Formula & Space group & System & Theory & Phonon thermal conductivity along the a axis [W/(m K)] & κ$_{L}$ along b [W/(m K)] & Phonon thermal conductivity parallel to c [W/(m K)] \\
\hline
Mg$_{3}$PtO$_{2}$(BO$_{3}$)$_{2}$ & C2/m & T = 300 K & r2SCAN & 11 & 40 & 21 \\